Sc₇Pt₃ (P6₃mc) | DFT (r2SCAN) | electrons per atom (filled shells, Sc 3d) 1.8 | band centre from the Fermi level (filled shells, Sc 3d) -1.78 eV | electrons per atom (filled shells, Pt 5d) 9.0 | band centre from the Fermi level (filled shells, Pt 5d) -4.00 eV
Mg₂Pd₉Zn (P4/mmm) | DFT (r2SCAN) | nearest neighbours (Pd–Pd) 2.73 Å | nearest neighbours (Pd–Zn) 2.73 Å | nearest neighbours (Mg–Pd) 2.76 Å
C₁₄H₁₄F₂N₂NiO₁₀S₂ (P1̄) | r2SCAN+rVV10 | elastic constant (C11) 49.5 GPa | elastic constant (C12) 9.9 GPa | elastic constant (C13) 11.8 GPa | elastic constant (C22) 17.2 GPa | elastic constant (C23) 16.7 GPa | elastic constant (C33) 38.9 GPa
Ba₃Bi₂PuO₉ (P3̄m1) | DFT (r2SCAN) | net moment 0.0 μB per atom
SrYbF₅ (C2/c) | DFT (r2SCAN) | mean Bader basin volume (Sr) 16.2 Å³ | mean Bader basin volume (Yb) 11.3 Å³ | mean Bader basin volume (F) 13.1 Å³
ScCuAu (I4mm) | DFT (r2SCAN) | states at the Fermi level 0.34 per eV per atom
YPd₄Ge₂ (P4₂/mnm) | DFT (r2SCAN) | mean Bader basin volume (Y) 15.5 Å³ | mean Bader basin volume (Pd) 18.0 Å³ | mean Bader basin volume (Ge) 15.9 Å³
AgCu2TaS4 (I-42m) | DFT (r2SCAN) | shear modulus 18.4 GPa | Young's modulus 51.0 GPa | Poisson ratio 0.39 | density 5.61 g/cm³ | hydrostatic bulk modulus 75.3 GPa | universal anisotropy index 0.20
Ti₈Si (I4/mmm) | DFT (r2SCAN) | nearest neighbours (Ti–Si) 2.78 Å | nearest neighbours (Ti–Ti) 2.78 Å
Ti2Ni3CuAl2 (P3m1) | DFT (r2SCAN) | states at the Fermi level 0.37 per eV per atom
CsMnSn₂Cl₈ (P1̄) | r2SCAN+U+rVV10 | sizes of spin moments (with spin-orbit coupling, Mn) 3.75 μB | net spin moment (with spin-orbit coupling) 4.00 μB per formula unit
TlSr2CoO5 (Cmc21) | r2SCAN+U shifted to the HSE06 gap | refractive index at 589 nm (along a) 2.29 | refractive index at 589 nm (along b) 2.36 | refractive index at 589 nm (along c) 2.25